Simulation summary

| Compound | Space group | System | Theory | Result |
|---|---|---|---|---|
| tetragonal BaIrRhC2 | I-4m2 | using the BaIrRhB2 cell parameters | r²SCAN | mean nearest-neighbour (NN) spacing 2.409 Å; average of the 4 shortest interatomic distances from the C site 2.163 Å |
| Cu3Au-type NbIr3 | - | +3% uniaxial deformation along [110], cell otherwise fixed | r²SCAN | mean nearest-neighbour (NN) spacing 2.757 Å; shortest Ir nearest-neighbour distance 2.757 Å; longest Ir bond length in the first coordination shell 2.840 Å |